Calculated properties

Q: What does transition-state theory on ωB97M-V//r2SCAN+rVV10 give for methoxo(methyl)bis(methylcyclopentadienyl)hafnium adsorbed on m-HfO$_2$($\bar{1}$11) with surface chlorine in both bridging (6.9 nm⁻²) and terminal (2.3 nm⁻²) positions (slab cell with a surface area of 1.31 nm²) (remark: not checked against measurements; includes the strain of a crowded layer)?
A: The Arrhenius activation energy of molecular desorption at 250 °C is 0.78 eV, the log10[k$_{des}$,mol (s⁻¹)] at 150 °C is 9.4, the log10[k$_{des}$,mol (s⁻¹)] at 250 °C is 11.2 and the log10[k$_{des}$,mol (s⁻¹)] at 350 °C is 12.4.

Task: estimate the r2SCAN+rVV10 result for the reaction C8H17S* + H2O → OctSH + OH* at a full inhibitor layer of 1-octanethiol (bound by OctSH → C8H17S* + ½ H2; 6.1 per nm²) on clean (110) surface of tungsten (slab cell with a surface area of 1.48 nm²) (remark: this method missed its lab check on layers' densities and losses; a higher saddle may lie on the way; other bonds change too).
Answer: largest on-path barrier, referenced to a local minimum along the path 0.94 eV

Q: What does r2SCAN+rVV10 give for the reaction HfCp2Me2 → C12H15Hf* + H* (by C-H scission; HfCp2Me2 = bis(cyclopentadienyl)dimethylhafnium) at a full inhibitor layer of trimethoxy(propyl)silane (bound by Si(nPr)(OMe)3 → SiC6H15O3* + ½ H2; 1.9 per nm²), less one molecule per cell, on clean (0001) surface of ruthenium (slab cell with a surface area of 1.57 nm²)?
A: The reacting C–H bond distance at the saddle point is 1.46 Å, the reacting H–Ru bond distance at the saddle point is 1.68 Å and the reacting C–Ru bond distance at the saddle point is 2.08 Å.

Task: estimate the r2SCAN+rVV10 result for the reaction RuO4 → RuO4* (with its Ru=O added across a bond of the surface's Si, which opens) on OCH$_3$-functionalized α-cristobalite SiO$_2$(101) (4.9 groups nm⁻²) (slab cell with a surface area of 1.63 nm²).
Answer: Ru–O separation at the saddle point for the bond that forms 2.03 Å, O–Si separation at the saddle point for the bond that forms 1.68 Å, d$_{TS}$(O–Si) of the bond cleaved in the reaction 2.24 Å and lower limit of the transition-state imaginary frequency 46 1/cm